- Mg₂O₃Zn (Immm, orthorhombic), (001)-oriented surface, slab thickness = 4.5 Å: PW91 surface energy 2.4 J/m2
- PbBr₂ (lead bromide) (R3̄m, rhombohedral), 2D slab, 3 ML: DFT-HSE06 ionization energy 7.6 eV